Formula & Symmetry & System & Theory & Lowest ω$_{opt}$(Γ) (< 0 if imaginary) [cm^-1] \\
\hline
HgF$_2$ (mercury(II) fluoride) & No. 62 & +1% axial strain in the [100] direction & r2SCAN meta-GGA & 38.84 \\